Computed values

Formula & Symmetry & System & Method & Result \\
\hline
Cu3Cr & I4/mmm & - & PET-OMat-S (machine-learned potential) & bulk modulus 117 GPa \\
ZnBa3Se4 & R-3c & +1.6% strain along the [0001] axis, no transverse cell relaxation & GGA-PBEsol & median energy of the optical transitions 5.174 eV; energy relative to the unstrained cell 1.430 meV/atom; uniaxial stress, positive in tension 1.003 GPa \\
BiAg2LaS4 & P2/m & - & GGA-PBEsol & volume 22 Å³/atom \\
Mg2Pd6B & Fm-3m & - & GGA-PBEsol & bulk modulus 160 GPa \\